formula  case  theory  DOS within ~0.2 eV of EF [states/eV per atom]  mean in-plane stiffness (2D Young's modulus) [N/m]
WHfSTe₃  ultrathin sheet  DFT-PBEsol  0.471  59.95